Σ3 (10-10) twin boundary in corundum Al2O3 by DFT (r2SCAN) (remark: from thin grains and few k-points, so it can be tenths of an eV off) => highest occupied level relative to the bulk valence band maximum 0.55 eV, lowest unoccupied level minus the bulk CBM -0.01 eV
MoI on Mo(110) with 6.2 preadsorbed O atoms per nm², lateral cell area: 1.12 nm² by rev-vdW-DF2 (remark: this method missed its lab check on clean surfaces) => E_f [reference phases: Mo(s), HI(g), H₂(g)] -0.23 eV
Ir(211) slab with a CH adsorbate layer, lateral cell area: 1.09 nm² by rev-vdW-DF2 => surface work function at 7.3 adsorbates/nm² 4.50 eV, average Bader charge per adsorbate at a coverage of 7.3 nm⁻² -0.35 e, surface work function at 9.1 adsorbates/nm² 4.20 eV, average Bader charge per adsorbate at a coverage of 9.1 nm⁻² -0.32 e, surface work function at 11.0 adsorbates/nm² 3.88 eV, average Bader charge per adsorbate at a coverage of 11.0 nm⁻² -0.30 e
dissociative ionization of gaseous IrCl₂(NH₂) by electron impact to give IrCl₂ + NH₂⁺ + 2 e⁻ by PBE0-D3(BJ)//ωB97X-D3(BJ) (remark: not checked against measurements) => thermochemical threshold E_th(0 K) 13.79 eV